DFT results

| crystal | space group | case | functional | result |
|---|---|---|---|---|
| BeGeAs2 | I-42d | - | DFT (r2SCAN) | r2SCAN-BTE κ_l ∥ a at room temperature 46.57 W/(m·K); lattice thermal cond. κ_latt ∥ b (T = 300 K, r2SCAN, Boltzmann eq.) 46.57 W/(m·K); c-axis phonon thermal conductivity κ_ph at room temperature (Boltzmann transport equation, r²SCAN meta-GGA) 45.17 W/(m·K); MFP below which phonons contribute 50% of κ_lat at room temperature (r²SCAN, BTE) 336.5 nm; isotropic average of the lattice thermal conductivity tensor at room temperature without isotopic disorder (phonon Boltzmann equation, r2SCAN meta-GGA) 48.84 W/(m·K); τ_4ph⁻¹/τ_tot⁻¹ for heat-carrying modes (r2SCAN-BTE, T = 300 K) 5.9 % |
| β-tellurium trioxide | - | (213̄1)-oriented surface | DFT (r2SCAN) | E_vac − E_VBM 6.33 eV |
| rhombohedral Sc₂PtB₃C₃Bi | R3 | - | DFT (r2SCAN) | theoretical band gap E_g 0.00 eV |
| rhombohedral PbBiFeTiO₆ | R3 | - | r2SCAN+U | magnetic moment per atom 0.00 μB per atom |
| marcasite-type ruthenium ditelluride | - | - | hybrid DFT (HSE06) | theoretical minimum direct band gap 1.71 eV |
| tetragonal MgGa₂GeN₄ | I4̄2m | - | hybrid DFT (HSE06) | theoretical band gap E_g 3.45 eV |
| SrCa2 | Fd-3m | - | DFT (r2SCAN) | largest site-resolved magnetic moment 0.05 μ_B; saturation magnetization 0.00 T; magnitude of the spin polarisation P at the Fermi energy 0.00 %; energy change from FM to the most stable non-FM ordering -21 meV per magnetic atom |
| Ba2Sr2AsPH2 | P21 | - | r2SCAN+rVV10 | cell volume per atom 26.7 Å³/atom |
| orthorhombic Sc₃GeS₂ | Immm | - | DFT (r2SCAN) | theoretical band gap E_g 0.00 eV |
| triclinic RbK₃Hg₄Sb₄Te₁₀Se₂ | P1 | - | DFT (r2SCAN) | magnetic moment per atom 0.00 μB per atom |
| monoclinic Ga₄Ge₃O₁₂ | C2/m | - | hybrid DFT (HSE06) | theoretical band gap E_g 3.94 eV |
| spinel MnCr2S4 | Fd-3m | - | DFT (r2SCAN) | bulk modulus B_0 88 GPa |